formula	functional	spacing [Å]
AlF3(10−10)–Rh(111) interface	r2SCAN+rVV10	2.58